| crystal | case | method | d_Si-Si (new bond, final state) [Å] | length of the newly formed H-Si bond in the product [Å] |
|---|---|---|---|---|
| clean Si(001)-2×1 at an in-plane strain of +3.0% | reaction SiH2Cl2(g) → SiHCl2* + H* (dissociative adsorption) at the two atoms of one dimer (bare Si and bare Si), 2.51 nm² cell | r²SCAN+rVV10 | 2.32 | 1.49 |